Simulation summary

With DFT (r2SCAN), we obtain for Sr2AlO3H (space group I4mm) (at 6 GPa) a static permittivity of 10.2. With DFT-PBEsol, we obtain for Rb2ThPbSeS3 (space group Pm) (on the lattice of K2ThPbSeS3) a static permittivity of 15.5. With DFT-PBEsol, we obtain for monoclinic Sr2CdPbTe4 (space group P2/m, monoclinic) (remark: doubtful) a static permittivity of 28.0. Calculations on trigonal BaSr2Sb2 (space group P-3m1, trigonal) with DFT-PBEsol (remark: doubtful: it relaxed to a cell whose proportions differ from the given one's by over 8%) yield a static permittivity of 18.4. With DFT-PBEsol, we obtain for trigonal KInSe2 (space group P-3m1, trigonal) (cell parameters taken from KScSe2) a static permittivity of 13.4. Calculations on tetragonal ScSF (space group P4/nmm, tetragonal) (cell parameters taken from YSF) with DFT (r2SCAN) yield a static permittivity of 131.6. Calculations on rhombohedral NaH (space group R3m, rhombohedral) with DFT-PBEsol yield a static permittivity of 10.1. With DFT-PBEsol, we obtain for orthorhombic Ca2ThS4 (space group Cmmm, orthorhombic) a static permittivity of 11.9. Calculations on tetragonal Ga3Al4Sb7 (space group I-4m2, tetragonal) with DFT-PBEsol (remark: doubtful) yield a static permittivity of 15.7. With DFT-PBEsol, we obtain for tetragonal BaHCl (space group P4/nmm, tetragonal) a static permittivity of 8.9. With DFT (r2SCAN), we obtain for RbK2NaBr4 (space group P2/m) a static permittivity of 6.7. With DFT-PBEsol, we obtain for BaWSe4 (space group I41/amd) (+1% biaxial strain in the (001) plane) (remark: doubtful) a static permittivity of 11.0. With DFT (r2SCAN), we obtain for RbKS5 (space group Cm) (at 4.5 GPa) a static permittivity of 5.8. With DFT (r2SCAN), we obtain for monoclinic PbMgCd2Zn2Se6 (space group Cm, monoclinic) a static permittivity of 11.4. Calculations on AgAlO2 (space group P63/mmc) (-0.75% biaxial strain in the (11-20) plane) with r2SCAN+D3(BJ) yield a static permittivity of 10.0. With DFT-PBEsol, we obtain for rhombohedral SrSiF (space group R-3m, rhombohedral) (remark: doubtful) a static permittivity of 14.3. With r2SCAN+D3(BJ), we obtain for tetragonal Ba4Hf3O10 (space group I4/mmm, tetragonal) a static permittivity of 30.4. With DFT (r2SCAN), we obtain for orthorhombic MgN6 (space group Fddd, orthorhombic) a static permittivity of 4.4. Calculations on cubic Ca3GeO5 (space group P-43m, cubic) with DFT-PBEsol yield a static permittivity of 12.4. Calculations on tetragonal Sr2IrH5 (space group I4mm, tetragonal) with DFT-PBEsol (remark: doubtful) yield a static permittivity of 14.0. With DFT (r2SCAN), we obtain for CdZn2Te3 (space group Cc) (-1.5% biaxial strain in the (001) plane) a static permittivity of 10.5. With DFT-PBEsol, we obtain for orthorhombic ordered Ga0.75Al0.25P0.25As0.75 (space group Pmm2, orthorhombic) (remark: doubtful) a static permittivity of 13.9. Calculations on rhombohedral Ba2LaTaO6 (space group R-3, rhombohedral) (under biaxial strain of -1% in the (0001) plane) with DFT (r2SCAN) yield a static permittivity of 49.5. As measured, unstrained Ba(La0.5Ta0.5)O3 (alloy) has a static permittivity of 37 (ceramic, microwave). Calculations on monoclinic Hf3N4 (space group C2/m, monoclinic) (-2.25% biaxial strain parallel to (001), zero out-of-plane strain) with DFT-PBEsol (remark: doubtful) yield a static permittivity of 37.0. When Hf3N4 (amorphous) is measured, the static permittivity is 30 (film, grown by atomic layer deposition). With DFT-PBEsol, we obtain for rhombohedral ordered Mg0.75Cd0.25Se (space group R-3m, rhombohedral) a static permittivity of 21.2. With r2SCAN+D3(BJ)-ATM, we obtain for rhombohedral CaSiF6 (space group R-3, rhombohedral) a static permittivity of 4.8. Calculations on trigonal Ba2ZnH6 (space group P-3m1, trigonal) (under biaxial strain of -1.2% in the (0001) plane) with DFT (r2SCAN) yield a static permittivity of 15.0. Calculations on MgGeS2 (space group R-3m) with DFT-PBEsol (remark: doubtful) yield a static permittivity of 83.0. With DFT-PBEsol, we obtain for Na2La4Ta2S11O (space group P1) (at 4.5 GPa) (remark: doubtful) a static permittivity of 26.3. Calculations on trigonal Ba3Zr2PbO9 (space group P-3m1, trigonal) (-2.25% biaxial strain parallel to (0001), zero out-of-plane strain) with DFT (r2SCAN) yield a static permittivity of 33.2. Calculations on orthorhombic ordered Cs0.5Rb0.5NaTiO3 (space group Amm2, orthorhombic) (uniaxially strained by +3.6% along [100], zero transverse strain) with DFT (r2SCAN) yield a static permittivity of 12.4. With DFT-PBEsol, we obtain for rhombohedral Na2CaGeCl6 (space group R3, rhombohedral) (2 GPa) a static permittivity of 9.9.